We ran PBEsol on Hf2CN (C2/m) and found that its refractive index at 589 nm is 1.252 and its refractive index at 193 nm is 2.405.

We ran LDA on Rb₂In₂PbSn (P4mm) and found that its refractive index at 589 nm is 3.595, its refractive index at 193 nm is 0.389 and its extinction coefficient at 193 nm is 1.264.

We ran MGGAC on InB₂ (P6/mmm) (remark: doubtful) and found that its refractive index at 589 nm is 0.413.

We ran r²SCAN on Ag₃Sn₂Sb (P4/mmm) (in the unit cell of Cu₃Sn₂Sb) (remark: doubtful) and found that its refractive index at 589 nm is 2.184.